formula  system  functional  remark  segregation energy relative to a substitutional site in bulk Ru (negative = favorable segregation) [eV]
Mg at the Σ13 (31-40)[0001] symmetric tilt grain boundary in hcp Ru  substituting on the most open Ru site, one solute atom per 0.83 nm²  DFT-r2SCAN  this method missed its lab check  -1.30